Simulation summary

Formula & Space group & Method & Remark & Bulk modulus [GPa] \\
\hline
trigonal Pd$_2$RhAl$_3$ & P$\bar{3}$m1 & PET-OMAD-S (machine-learned potential) & - & 167 \\
rhombohedral Mg$_3$ZnSTe$_3$ & R3m & PBEsol & - & 43 \\
tetragonal HfZrZnIn & P4mm & PET-OMAD-S (machine-learned potential) & - & 103 \\
CrMo4 & R-3m & PBEsol & - & 275 \\
BaPtTe & P-6m2 & PET-OMat-S (machine-learned potential) & - & 54 \\
Mg3Te2S & Cc & PBEsol & - & 42 \\
Ta2WVC4 & Amm2 & PET-OMat-S (machine-learned potential) & - & 294 \\
rhombohedral InAl$_3$Sb$_2$As$_2$ & R3m & vdW-DF2 & - & 42 \\
Ti2Cu3 & C2/m & PBEsol & - & 146 \\
hexagonal CuAgBa$_2$As$_2$ & P-6m2 & PBEsol & - & 56 \\
tetragonal MgZr$_2$Al & P4/mmm & PBEsol & - & 82 \\
trigonal FrCsAg$_2$Te$_2$ & P$\bar{3}$m1 & PET-MAD-S 1.6 (machine-learned potential) & - & 24 \\
rhombohedral Ti$_2$V$_3$Mn & R$\bar{3}$m & PBEsol & - & 181 \\
tetragonal AgGaSiSe$_4$ & I$\bar{4}$ & PET-MAD-S 1.6 (machine-learned potential) & - & 37 \\
tetragonal CoNi$_5$Mg$_2$C$_2$ & I4/mmm & r2SCAN & doubtful & 186 \\
monoclinic In$_2$HgTe$_2$ & P2$_1$/m & PET-OMat-S (machine-learned potential) & - & 21 \\
orthorhombic W$_3$Ta$_8$Mo & Immm & EAM (force field) & - & 222 \\
monoclinic Sc$_6$Se$_3$TeO$_2$ & C2/m & PBEsol & - & 98 \\
SnCuGe & F-43m & PET-OMat-S (machine-learned potential) & - & 75 \\
monoclinic Cu$_2$InGaO$_4$ & C2/m & PET-OMAD-S (machine-learned potential) & - & 143 \\
Al4P2AsSb & Pmm2 & PBEsol & - & 73 \\
Nb5Cr & Cmmm & PBEsol & - & 189 \\
cubic Zr$_2$MoAu & Fm$\bar{3}$m & HSE06 & - & 158 \\
trigonal TiWVC$_3$ & P3m1 & HSE06 & - & 340 \\
orthorhombic ZrRuAl & Cmcm & PBEsol & - & 166 \\
hexagonal Zr$_4$Al$_7$B & P$\bar{6}$m2 & PET-OMAD-S (machine-learned potential) & - & 106 \\
cubic Ba$_2$RhVO$_6$ & Fm$\bar{3}$m & PBEsol & - & 184 \\
monoclinic BaNb$_2$O$_6$ & C2/m & PBEsol & - & 89 \\
tetragonal Ga$_4$AsP$_2$Sb & I$\bar{4}$ & PBEsol & - & 71 \\
tetragonal CdSn$_3$Se$_4$ & P4/mmm & HSE06 & - & 53 \\
tetragonal ScYPt$_2$ & P4/mmm & HSE06 & - & 130 \\
orthorhombic GaInNAs & Pmn2$_1$ & PET-OMAD-S (machine-learned potential) & - & 90 \\